Computed values

DFT (r2SCAN) predicts that the (110) surface of tetragonal gallium aluminum nitride (GaAlN₂) in No. 122 (remark: on (110), next to Al and N) has an EFS(H₂ dissociation, adjacent fragments, r²SCAN) of -1.37 eV.
DFT (r2SCAN) predicts that the (110) surface of CaIn in Pm-3m (remark: on (110), nearest to In) has an EFS(H₂ dissociation, adjacent fragments, r²SCAN) of -0.62 eV.
DFT (r2SCAN) gives the (211) surface of tetragonal hafnium tantalum germanide (Hf₂TaGe₂) in No. 127 (remark: on (211), next to Hf and Ta) an EFS(H₂ dissociation, adjacent fragments, r²SCAN) of -2.46 eV.
DFT (r2SCAN) predicts that the (101̄0) surface of hexagonal Au₂ZnGa₂ intermetallic in No. 194 (remark: on (10−10), next to Au, Ga and Zn) has an EFS(H₂ dissociation, adjacent fragments, r²SCAN) of 0.44 eV.
DFT (r2SCAN) predicts that the (100) surface of tetragonal sodium zinc arsenide (NaZnAs) in No. 129 (remark: on (100), next to As, Na and Zn) has an EFS(H₂ dissociation, adjacent fragments, r²SCAN) of 0.21 eV.
DFT (r2SCAN) predicts that the (100) surface of V5GeSi2 in Fmmm (remark: on (100), next to V) has an EFS(H₂ dissociation, adjacent fragments, r²SCAN) of -2.00 eV.
DFT (r2SCAN) predicts that the (201̄) surface of monoclinic La₆Ir₃Zn intermetallic in No. 11 (remark: on (20−1), next to La and Zn) has an EFS(H₂ dissociation, adjacent fragments, r²SCAN) of -1.03 eV.
DFT (r2SCAN) gives orthorhombic Sc₆SbS₄(130) surface in No. 63 (remark: on (130), next to Sc) an EFS(H₂ dissociation, adjacent fragments, r²SCAN) of -1.10 eV.
DFT (r2SCAN) gives the (011) surface of monoclinic strontium molybdenum oxide (SrMo₅O₈) in No. 14 (remark: on (011), next to Mo and O) an EFS(H₂ dissociation, adjacent fragments, r²SCAN) of -0.70 eV.
DFT (r2SCAN) predicts that the (112) surface of tetragonal neodymium gallium silicide (NdGaSi) in No. 109 (remark: on the Si side of (112), next to Ga, Nd and Si) has an EFS(H₂ dissociation, adjacent fragments, r²SCAN) of -0.56 eV.
DFT (r2SCAN) gives the (131) surface of CeCu2Si in Cmcm (remark: on (131), next to Ce and Cu) an EFS(H₂ dissociation, adjacent fragments, r²SCAN) of -1.07 eV.
DFT (r2SCAN) predicts that the (010) surface of orthorhombic Zr₅Al intermetallic in No. 65 (remark: on (010), next to Zr) has an EFS(H₂ dissociation, adjacent fragments, r²SCAN) of -1.52 eV.
DFT (r2SCAN) predicts that the (111) surface of Y3In5 in Cmcm (remark: on (111), next to In and Y) has an EFS(H₂ dissociation, adjacent fragments, r²SCAN) of -0.62 eV.
DFT (r2SCAN) gives monoclinic AgGaTeSe(010) surface in No. 9 (remark: on (010), next to Ga and Se) an EFS(H₂ dissociation, adjacent fragments, r²SCAN) of 0.37 eV.
DFT (r2SCAN) predicts that the (11-22) surface of Zr5Pb3Te in P63/mcm (remark: on (11−22), next to Zr) has an EFS(H₂ dissociation, adjacent fragments, r²SCAN) of -1.74 eV.
DFT (r2SCAN) predicts that tetragonal BeZnGe₂As₄(102) surface in No. 121 (remark: on (102), next to As and Ge) has an EFS(H₂ dissociation, adjacent fragments, r²SCAN) of -0.94 eV.
DFT (r2SCAN) predicts that the (110) surface of SrCd in Pm-3m (remark: on (110), next to Cd and Sr) has an EFS(H₂ dissociation, adjacent fragments, r²SCAN) of -0.79 eV.
DFT (r2SCAN) gives the (001) surface of orthorhombic Sc₂Co₂Al intermetallic in No. 71 (remark: on (001), next to Co and Sc) an EFS(H₂ dissociation, adjacent fragments, r²SCAN) of -1.39 eV.
DFT (r2SCAN) predicts that the (101) surface of tetragonal yttrium germanide (Y₁₁Ge₁₀) in No. 139 (remark: on the YGe side of (101), next to Ge and Y) has an EFS(H₂ dissociation, adjacent fragments, r²SCAN) of -1.10 eV.
DFT (r2SCAN) gives the (011) surface of NaLiAg2Ge2 in Imm2 (remark: on the LiGe side of (011), next to Ge) an EFS(H₂ dissociation, adjacent fragments, r²SCAN) of -0.32 eV.
DFT (r2SCAN) predicts that the (110) surface of tetragonal Mg₄PtCu intermetallic in No. 97 (remark: on the first side of (110), next to Cu and Pt) has an EFS(H₂ dissociation, adjacent fragments, r²SCAN) of -0.55 eV.
DFT (r2SCAN) gives PuNi3-type YIr₃(0001) surface (remark: on (0001), next to Ir and Y) an EFS(H₂ dissociation, adjacent fragments, r²SCAN) of -2.16 eV.
DFT (r2SCAN) predicts that rhombohedral Y₄SeS₂(101̄7) surface in No. 166 (remark: on (10−17), next to Y) has an EFS(H₂ dissociation, adjacent fragments, r²SCAN) of -2.34 eV.
DFT (r2SCAN) gives the (101̄0) surface of hexagonal scandium zinc telluride (Sc₆ZnTe₂) in No. 189 (remark: on (10−10), next to Sc) an EFS(H₂ dissociation, adjacent fragments, r²SCAN) of -2.44 eV.
DFT (r2SCAN) gives the (112) surface of tetragonal BaMg₆Zn₂ intermetallic in No. 123 (remark: on (112), next to Ba, Mg and Zn) an EFS(H₂ dissociation, adjacent fragments, r²SCAN) of -0.54 eV.
DFT (r2SCAN) predicts that perovskite CaFeO₃(010) surface in No. 62 (remark: on the CaO side of (010), next to Ca and O) has an EFS(H₂ dissociation, adjacent fragments, r²SCAN) of 0.30 eV.
DFT (r2SCAN) predicts that the (011̄8) surface of rhombohedral yttrium zirconium nitride (Y₂Zr₂N₃) in No. 166 (remark: on (01−18), next to Zr) has an EFS(H₂ dissociation, adjacent fragments, r²SCAN) of -2.13 eV.
DFT (r2SCAN) gives the (20-1) surface of Hf3NiGe3 in C2/m (remark: on (20−1), next to Hf and Ni) an EFS(H₂ dissociation, adjacent fragments, r²SCAN) of -1.06 eV.
DFT (r2SCAN) predicts that the (101̄0) surface of hexagonal Sc₅MgIn₃ intermetallic in No. 193 (remark: on the ScMgIn side of (10−10), next to In, Mg and Sc) has an EFS(H₂ dissociation, adjacent fragments, r²SCAN) of -1.21 eV.
DFT (r2SCAN) gives monoclinic Cu₂ZnSiTeS₃(010) surface in No. 8 (remark: on (010), next to Cu, S and Zn) an EFS(H₂ dissociation, adjacent fragments, r²SCAN) of -0.07 eV.
DFT (r2SCAN) predicts that the (001) surface of tetragonal calcium gallium nitride (CaGaN) in No. 129 (remark: on (001), next to Ca and N) has an EFS(H₂ dissociation, adjacent fragments, r²SCAN) of 0.02 eV.
DFT (r2SCAN) gives the (001) surface of monoclinic titanium nitride (Ti₄N) in No. 12 (remark: on (001), next to Ti) an EFS(H₂ dissociation, adjacent fragments, r²SCAN) of -2.34 eV.